Calculated properties

## Na2CdBr2Cl2 (Cmmm)
WC results
remark: doubtful: it includes the strain energy of another functional's geometry
formation energy referenced to the Cmmm phases of Na2CdBr4 and Na2CdCl4: -7.323 meV per atom